Simulation summary

Within r²SCAN, a Zn atom (bonded to 5 O; 3.56 Å from the defect) at an O vacancy (charge +2; the missing O was bonded to 1 In, 2 Ga and 1 Zn; nearest metals Ga at 1.9 Å, Ga at 2.2 Å, Zn at 2.3 Å, In at 2.7 Å and Ga at 3.0 Å) in amorphous In-Ga-Zn-O (In:Ga:Zn = 2:3:1) (remark: not checked against measurements; a learned potential made the glass; without the cell's charged background, about 0.2 eV higher per unit of positive charge; with the core hole its sign may differ) is found to have an initial-state ΔBE(Zn 1s) vs. the Zn mean in the defect-free film of 0.46 eV and an initial-state chemical shift of the Zn 1s XPS binding energy from the same atom's defect-free value of -0.13 eV. the gas-phase electron-impact dissociative ionization e + TaCl5(NH3) → TaCl4(NH3)⁺ + Cl + 2e was studied in PBE0-D3(BJ)//ωB97X-D3(BJ) (remark: not checked against measurements), where its thermochemical threshold E_th(0 K) equals 10.41 eV. Within HSE, the (P_N + P_N) complex in GaN (in its lowest form at each charge) (remark: not checked against measurements) is found to have a (+2/0) charge transition level above the VBM at -1.5% hydrostatic volume change of 0.854 eV, a (+2/0) charge transition level above the VBM at +1.5% hydrostatic volume change of 0.820 eV, a Fermi level above E_V at which the stable charge state changes between +2 and 0, with -2% biaxial strain in the (001) plane of 0.940 eV, a Fermi level above E_V at which the stable charge state changes between +2 and 0, with +2% biaxial strain in the (001) plane of 0.628 eV, an ε(+2/0) − E_VBM for the lowest-energy orientation under [100] uniaxial stress at -1% strain of 0.895 eV and an ε(+2/0) − E_VBM for the lowest-energy orientation under [100] uniaxial stress at +1% strain of 0.823 eV. Within CCSD(T)//ωB97X-D3(BJ), gaseous MoCl2Br3 (name: tribromodichloromolybdenum) (remark: not checked against measurements; a ground state's spin is unsure) is found to have an adiabatic ionization energy of 8.89 eV. Within ωB97M-V//r2SCAN+rVV10, an inhibitor layer of butanoic acid (bound by nPrCOOH + OH* → C4H7O2* + H2O) on a-Al2O3 (7.2 OH/nm²) (1.11 nm² cell) (remark: r2SCAN+rVV10 missed its lab check on layers' densities and losses; one patch of a glass that a learned potential made; the slab has a lower form) is found to have a reaction energy per molecule for raising the grafting density from 0 to 0.9 nm⁻² of -0.96 eV, a reaction energy per molecule for raising the grafting density from 0.9 to 1.8 nm⁻² of -0.84 eV, a reaction energy per molecule for raising the grafting density from 1.8 to 2.7 nm⁻² of -0.68 eV, a reaction energy per molecule for raising the grafting density from 2.7 to 3.6 nm⁻² of -0.45 eV, a reaction energy per molecule for raising the grafting density from 3.6 to 4.5 nm⁻² of -0.29 eV and a reaction energy per molecule for raising the grafting density from 4.5 to 5.4 nm⁻² of 0.40 eV. A C atom (bonded to 2 O and C, and to Ru of the surface) of intact adsorbed CF3COOH on bare RuAl(110) (coverage 1.00 per nm²) was studied in PBEsol ΔSCF on r2SCAN+rVV10 geometries (remark: not checked against measurements), where its C 1s core-level shift (CLS) referenced to C with 2 O and one C as neighbors in the free CF3COOH molecule, with the surface's pre-adsorption work function added equals -4.39 eV. Within r²SCAN, an O atom (bonded to 2 In, 1 Ga and 1 Zn at 1.96 to 2.23 Å) in InGaZnO4 in the amorphous state (defect-free, quenched sample 2) (remark: such values missed their lab check; a learned potential made the glass) is found to have a ¹⁷O QCC (C_Q) of 2.19 MHz and an asymmetry parameter η of the electric field gradient tensor of 0.54. Within r²SCAN, N at the (10-12)[1-210] symmetric tilt grain boundary in hcp Ru (most stable interstitial site, one solute atom per 0.69 nm²) (remark: this method missed its lab check) is found to have a solute trapping energy relative to an interstitial site in bulk Ru, negative if trapped of -1.08 eV. the clean monoclinic ZrO2(-111) surface after O-to-S exchange at 10.5 sites per nm² (1.33 nm² cell) was studied in r2SCAN+rVV10 (remark: a rebuilt layer, which a real surface needn't reach), where its avg. Bader partial charge prior to modification, surface Zr binding 3 added S equals 2.65 e, its mean net atomic charge (Bader) after modification, surface Zr with 3 added S neighbors equals 2.45 e, its mean Zr–O back-bond length before modification, for back bonds that stay intact, surface Zr bonded to 3 of the added S equals 2.189 angstrom and its mean d(Zr–O) of intact back bonds, post-modification, surface Zr with 3 added S equals 2.122 angstrom. Within PBE0-D3(BJ)//ωB97X-D3(BJ), gaseous Se(NMe2)2 (name: bis(dimethylamido)selenium) (remark: not checked against measurements) is found to have a first vertical ionization energy of 7.77 eV and an adiabatic ionization energy of 7.08 eV. The band of the Si-H stretch of SiH2 bonded to two Si (the higher in wavenumber of 2 such; one mode per cell) at the reacting site before the step Cl* + H* → HCl(g) (with both atoms from the first of two neighbouring top atoms that aren't dimerised (SiH-Cl and SiH-H); each site atom also has an outer H) on otherwise H-covered Si(001)-2×1 (2.4 nm² cell) was studied in rev-vdW-DF2, where its mean bond length ⟨r⟩ of the stretching bonds equals 1.494 angstrom. Within DD-RSH-CAM, the As_S defect in zinc blende CdS (remark: a further charge may be stable; this method missed its lab check) is found to have a highest stable charge state of 5 e and a lower end of the stable charge-state range of -1 e. Within r²SCAN, LuAl (Pbcm) (axes c < a < b) is found to have a unit-cell parameter a of 5.713 angstrom, a lattice constant b of 11.123 angstrom and a length of lattice vector c of 5.483 angstrom. the gas-phase dissociative electron attachment e⁻ + MoMe5 → MoMe4 + CH3⁻ was studied in r2SCAN-D4//ωB97X-D3(BJ) (remark: not checked against measurements), where its thermochemical threshold E_th(0 K) equals 1.27 eV. Within optB88-vdW//rev-vdW-DF2, Ni(PF3)4 on the mixed aluminum/nickel-terminated NiAl (110) surface (remark: the same calculation in rev-vdW-DF2 missed its lab check on binding energies) is found to have a harmonic Gibbs free energy of adsorption at 10 Pa and 200 °C of 0.74 eV, a harmonic Gibbs free energy of adsorption at 10 Pa and 300 °C of 1.02 eV and a harmonic Gibbs free energy of adsorption at 10 Pa and 400 °C of 1.29 eV. An In atom (bonded to 5 O at 2.06 to 2.33 Å) in amorphous In-Ga-Zn oxide (In:Ga:Zn = 2:1:1) (defect-free, quenched sample 1) was studied in r²SCAN (remark: such values missed their lab check, which had only other elements; a learned potential made the glass), where its nuclear quadrupole interaction constant C_Q(¹¹⁵In) equals -299 MHz and its asymmetry parameter η of the electric field gradient tensor equals 0.85. O-deficient t-HfO2 (P42/nmc) with 3.12% of O sites vacant and uncompensated (clamped to the polar phase's (001) plane at -2% biaxial strain, in its own lowest orientation, Hf32O62 cell) was studied in GGA-PBEsol (remark: the same calculation in r2SCAN+rVV10 missed its lab check; functionals disagree widely), where its average clamped static dielectric constant equals 79.0, its through-thickness static dielectric constant κ at constant strain, for a film with its fourfold axis along the normal equals 18.3, its smallest principal static relative permittivity, strain-clamped equals 18.3, its intermediate principal value of the clamped static dielectric tensor equals 86.3 and its largest principal static dielectric constant at fixed strain equals 132.4. gaseous RuF3Cl⁺ (doublet, cation of: chlorotrifluororuthenium) was studied in r2SCAN-D4//ωB97X-D3(BJ) (remark: a ground state's spin is unsure), where its electronic energy of the quartet relative to the doublet equals -0.03 eV. Within binary-encounter-Bethe (BEB) theory on Hartree-Fock orbitals with an ωB97M-V threshold, gaseous GeO(OH)2 (name: dihydroxooxogermanium) (remark: not checked against measurements) is found to have a k_ion (Maxwellian electrons, k_BT = 2 eV) of 1.2e-16 m³/s, a k_ion (Maxwellian electrons, k_BT = 3 eV) of 1.1e-15 m³/s, a k_ion (Maxwellian electrons, k_BT = 5 eV) of 7.9e-15 m³/s and a k_ion (Maxwellian electrons, k_BT = 10 eV) of 4.5e-14 m³/s. Within ωB97M-V//ωB97X-D3(BJ), the gas-phase dissociation AlMe(OH)⁺ → Al(OH) + CH3⁺ (remark: not checked against measurements) is found to have an E_diss at 0 K of 4.55 eV. An O atom (in C4CoO4; bonded to C; O-C 1.15 Å; one of 6 alike) of reacted Co2(CO)8 (split into 2 × C4CoO4 (on Co and Si)) on adsorbate-free (111) surface of CoSi2 with Si/Co/Si as its top three atomic layers (coverage 0.91 per nm²) was studied in r2SCAN+rVV10 (remark: other products may be lower), where its height above the topmost non-hydrogen atom of the adsorbate-free surface equals 2.8 angstrom. A Zn atom (bonded to 4 O; to 5 O without the defect; 3.80 Å from the defect) at an O vacancy (charge +2; the missing O was bonded to 2 Ga and 2 Zn; nearest metals Zn at 1.6 Å, Zn at 2.1 Å, Ga at 2.4 Å, Ga at 2.9 Å and Zn at 3.1 Å) in amorphous Ga-Zn oxide (Ga:Zn = 1:2) was studied in r²SCAN (remark: such values missed their lab check; a learned potential made the glass; includes a lasting rearrangement of the glass), where its nuclear quadrupole coupling constant C_Q of ⁶⁷Zn equals -23.2 MHz and its asymmetry parameter η of the electric field gradient tensor equals 0.29. the Hf vacancy on Al-terminated D022 Al3Hf(112) (top atoms shifted to the lowest form found in the cut's own cell) was studied in RPBE + transition-state theory with r2SCAN vibrations (remark: the same calculation in r2SCAN missed its lab check on pure metals' adatoms; may not be converged with the cell's size; an unusually large prefactor, for which the harmonic approximation is untested), where its decimal logarithm of the defect diffusivity in cm²/s for surface migration along [11-1] at 300 °C equals -36.2. H interstitial near the amorphous Al2O3/amorphous SiO2 interface (2.1 Å into the amorphous Al2O3 from interface 1, bonded to 1 O at charge +1, bonded to 2 Al at charge -1) was studied in HSE (remark: one site in one model; a metastable level; its depth differs with its charge; this method missed its lab check), where its Fermi level above the amorphous SiO2 VBM at which charge states 0 and -1 have equal formation energy equals 2.43 eV and its (0/-1) charge transition level below the CBM of amorphous SiO2 equals 5.04 eV. Within DD-PBE0 on HSE06 geometries, the Vac_Ge defect in α-quartz GeO2 (charge -3, spin 1/2, about C1 symmetry) (remark: this charge is never the stable one) is found to have a N↑ − N↓ summed over all Ge atoms of -0.01 electrons and a N↑ − N↓ summed over all O atoms of 1.01 electrons. Within r²SCAN, an In atom (bonded to 6 O; 3.98 Å from the defect) at an O vacancy (charge +2; the missing O was bonded to 3 In and 1 Zn; nearest metals In at 2.3 Å, In at 2.4 Å, In at 2.4 Å, Zn at 2.7 Å and Ga at 3.6 Å) in amorphous In-Ga-Zn-O (In:Ga:Zn = 4:1:1) (remark: not checked against measurements; a learned potential made the glass; includes a lasting rearrangement of the glass; without the cell's charged background, about 0.2 eV higher per unit of positive charge; with the core hole its sign may differ) is found to have an initial-state ΔBE(In 1s) vs. the In mean in the defect-free film of -0.03 eV and an initial-state chemical shift of the In 1s XPS binding energy from the same atom's defect-free value of 0.09 eV. Within r2SCAN + Boltzmann transport, NiAs-type PtPb (remark: this method missed its lab check) is found to have a ρ_a(373 K), phonon-limited of 16.9 μΩ-cm, an electrical resistivity due to phonon scattering at 373 K, current along c of 35.2 μΩ-cm and a phonon-limited electrical resistivity at 373 K, averaged over directions of 20.5 μΩ-cm. Within PBE0-D3(BJ)/SMD//B3LYP-D4, the reaction of HF2⁻(aq) with the low-k SiOCH model cluster Si(CH3)(OH)2-OSiH3 that cleaves the Si–O bond (3 further explicit waters, etchant at 1 mol/L, associative path) (remark: this method missed its lab check) is found to have a ΔG(separated reactants → reactant complex) at 25 °C of 10.6 kJ/mol, a ΔG‡(TS1) vs. separated reactants (Si–F formation + H transfer, 25 °C) of 62.1 kJ/mol, a free energy ΔG of the reaction intermediate referenced to infinitely separated reactants (adduct, 25 °C) of 52.5 kJ/mol, a Gibbs free energy of TS2 (Si–O bond cleavage with H transfer) relative to the separated reactants at 25 °C of 57.2 kJ/mol and a relative free energy of the product complex (PC) at 25 °C, with the sum of the isolated reactants set to zero of 6.6 kJ/mol. H2 adsorbed on noncrystalline SiO2 having OH at an areal density of 4.1 per nm², plus the surface species produced by O-H* + Ru(PhEt)(Et-chd) → O-Ru(PhEt)(Et-chd·H)* (1.45 nm² cell) was studied in transition-state theory on HSE06-D3(BJ)//r2SCAN+rVV10 (remark: not checked against measurements; one patch of a glass that a learned potential made; the precursor's own reaction is doubtful; the slab has a lower form), where its log10 of the rate constant for non-dissociative desorption in s⁻¹ at 350 °C equals 13.1 and its log10 of the rate constant for non-dissociative desorption in s⁻¹ at 450 °C equals 13.1. Within r2SCAN-D4//ωB97X-D3(BJ), the gas-phase ion-pair formation e⁻ + BeMe → Be⁺ + CH3⁻ + e⁻ (remark: not checked against measurements) is found to have a thermochemical threshold E_th(0 K) of 11.30 eV. The reaction HfCl4 → HfCl3* + Cl* at a full inhibitor layer of (dimethylamino)trimethylsilane (bound by SiMe3(NMe2) → SiC5H14N* + ½ H2; 0.9 per nm²) on adsorbate-free (010) face of NiSi (Miller indices referred to the Pnma cell with b shortest) (1.13 nm² cell, gas at 10 Pa) was studied in transition-state theory on optB88-vdW//r2SCAN+rVV10 (remark: not checked against measurements; the product can fall back, so it assumes a further step that takes 1 s; the slab has a lower form; with estimated vibrations), where its log10(net TOF / s⁻¹) at 150 °C, without competing reactions equals 0.1, its log10(net TOF / s⁻¹) at 250 °C, without competing reactions equals -0.2 and its log10(net TOF / s⁻¹) at 350 °C, without competing reactions equals -2.1. Within ωB97M-V/SMD//B3LYP-D4, the wet-etch reaction in which aqueous F⁻ breaks the Ge-H bond of a GeH2(SiH3)-H cluster modeling SiGe (3 further explicit waters, etchant at 1 mol/L, direct path with no adduct) (remark: this method missed its lab check; ωB97M-V's barriers for Ge and SiGe are far above those from measured etch rates) is found to have a Gibbs free energy of activation ΔG‡ at 25 °C for the greatest climb from the reactants or any previously reached minimum of 178.4 kJ/mol, a base-10 logarithm of the per-bond Eyring rate in s⁻¹ at 25 °C and an etchant concentration of 1 mol L⁻¹ of -18.5 and a log k_2 (Eyring, per bond, k_2 in M⁻¹ s⁻¹, 25 °C, infinite dilution) of -18.5.